* β-Ga2O3 in C2/m, Cd on Ga's site, octahedral Ga site, charge -1: HSE06 Cd–O distance (5th to 6th nearest O atoms) 2.31 Å, bond-stretching force constant k between Cd and its 5th through 6th closest O atoms 3.0 eV/Å²